Simulation summary

Crystal; System; Theory; Remark; Result
P at the Cu(111)/α-quartz SiO2(0001) coincidence interface with O-terminated SiO2; interfacial solute density of one atom per 0.66 nm², 4:1 surface cells in coincidence at 0°, SiO2 side strained by 2.8% and 2.8%; RPBE; "the same calculation in r2SCAN missed its lab check; an idealized interface, with no sites tried inside the SiO2; the conductor would break within itself first; the bare oxygen-rich face may have a lower form"; change in Griffith work of interfacial separation per solute atom (Rice-Wang, negative if embrittling), solute on the copper fracture surface -0.28 eV
W-doped Σ5 (001) twist grain boundary in fcc Rh; solute coverage of one atom per 0.72 nm²; RPBE; only its sign in r2SCAN was checked against measurements; Rice-Wang change in cleavage work per impurity atom (negative when embrittling), impurity at its minimum-energy site on either cleaved surface -0.22 eV
Cl substituting for Ni at the Σ5 (210)[001] symmetric tilt grain boundary in fluorite NiSi2; solute coverage of one atom per 1.30 nm²; r²SCAN; "not checked against measurements; a lower, rearranged form isn't counted; the cut leaves faces that lie above the crystal's plain ones"; "Rice-Wang change in cleavage work per impurity atom (negative when embrittling), impurity at its minimum-energy site on either cleaved surface -3.22 eV; ΔW_sep per unit area with the solute on its preferred fracture surface, at the most stable site -0.40 J/m^2; segregation energy at the free surface for the solute in its preferred site on either fracture surface, zero at a substitutional site in bulk NiSi2 (negative = segregates) -6.79 eV"
Cu substituting for Co at the coincidence interface of Si-terminated CoSi2(111) with Ta-terminated WC-type TaN(0001); interfacial solute density of one atom per 0.86 nm², 7:12 surface cells in coincidence at 10.9°, TaN side strained by -2.2% and -2.2%; GGA-PBEsol; "the same calculation in r2SCAN missed its lab check; an idealized interface, with no sites tried inside the TaN; the conductor would break within itself first"; change in Griffith work of interfacial separation per solute atom (Rice-Wang, negative if embrittling), solute on the TaN fracture surface 0.53 eV